DFT results

- monoclinic PtI3 [#15]: r2SCAN+rVV10//rev-vdW-DF2 (remark: not checked against measurements) harmonic enthalpy of formation at 298 K (from solid Pt and I2 gas at 1 bar) -0.471 eV/atom
- CdCl2-type NiI2: r2SCAN+rVV10//rev-vdW-DF2 (remark: not checked against measurements; open d shells are described poorly without a U) harmonic enthalpy of formation at 298 K (from solid Ni and I2 gas at 1 bar) -0.610 eV/atom
- D023 Al3Zr [#139]: RPBE//rev-vdW-DF2 harmonic enthalpy of formation at 298 K -0.478 eV/atom
- D022 Al3Nb: r2SCAN+rVV10//rev-vdW-DF2 harmonic enthalpy of formation at 298 K -0.477 eV/atom
- hexagonal Co3Si [#194]: optB88-vdW//rev-vdW-DF2 harmonic enthalpy of formation at 298 K -0.209 eV/atom
- δ-Al3Ni2: rev-vdW-DF2 harmonic enthalpy of formation at 298 K -0.623 eV/atom
- CoO [R3m]: r2SCAN+rVV10//rev-vdW-DF2 (remark: not checked against measurements; has imaginary modes; open d shells are described poorly without a U) harmonic enthalpy of formation at 298 K (from solid Co and O2 gas at 1 bar) -1.162 eV/atom
- hexagonal Pt2B [#194]: r2SCAN+rVV10//rev-vdW-DF2 (remark: not checked against measurements) harmonic enthalpy of formation at 298 K -0.198 eV/atom